Computed values

A neutral Mg-on-Tl antisite (site 1 of 2) in Mg3Hf3Tl2 in Amm2 (32-atom cell) was studied in LDA, where its mean outward relaxation of the nearest neighbours around the defect equals -0.009 Å and its maximum displacement of a host atom from its unrelaxed position equals 0.044 Å.